| formula | system | method | remark | result |
|---|---|---|---|---|
| initially bare 4H-SiC(11-20), after adsorbing 7.5 S per nm² | reaction 1/2 S2(g) → S(surface), 1.07 nm² cell | r2SCAN+rVV10 | this method missed its lab check on metals | mean differential reaction energy over the range from zero to this coverage -2.19 eV; average ΔE of reaction over the coverage range from 3.7 per nm² to the present coverage -2.02 eV |
| mono-H-terminated Si(100)-(2×1) (one H bonded to each dimer atom) following adsorption of 2.5 HF per nm² | reaction HF(g) → HF(surface, split or whole), 1.18 nm^2 surface supercell | rev-vdW-DF2//r2SCAN+rVV10 | r2SCAN+rVV10 missed its lab check on metals; a rebuilt layer, which a real surface needn't reach | average ΔE of reaction over the coverage range from 1.7 per nm² to the present coverage -1.21 eV |
| Cl/Ge(100), coverage 9.4 Cl nm⁻², adsorbed on the clean p(2×2) buckled-dimer reconstruction | reaction 1/2 Cl2(g) → Cl(surface), 1.28 nm^2 surface supercell | rev-vdW-DF2//r2SCAN+rVV10 | r2SCAN+rVV10 missed its lab check on metals; a rebuilt layer, which a real surface needn't reach | mean differential reaction energy over the range from zero to this coverage -1.69 eV; average ΔE of reaction over the coverage range from 7.8 per nm² to the present coverage -1.34 eV |
| rhodium (111) surface, bare before adsorption, with 4.0 × 10¹⁴ F atoms/cm² adsorbed | reaction 1/2 F2(g) → F(surface), 0.75 nm^2 surface supercell | rev-vdW-DF2//r2SCAN+rVV10 | r2SCAN+rVV10 missed its lab check; r2SCAN+rVV10's magnetism here may be an artefact | mean differential reaction energy over the range from zero to this coverage -2.58 eV; average ΔE of reaction over the coverage range from 1.3 per nm² to the present coverage -2.58 eV |
| GaN(0001) slab with F at three per four uppermost Ga atoms, after 1.0 N per nm² were each swapped for 3 F | reaction N(surface) + 3 HF(g) → 3 F(surface) + NH3(g), 1.05 nm^2 surface supercell | rev-vdW-DF2//r2SCAN+rVV10 | not checked against measurements; a rebuilt layer, which a real surface needn't reach; the polar slab has an unscreened field | mean differential reaction energy over the range from zero to this coverage -2.68 eV |